{"compound": "HfB₂ contact to 6H-SiC(0001̄)", "method": "r2SCAN", "areal energy density of the interface [J/m^2]": 1.55}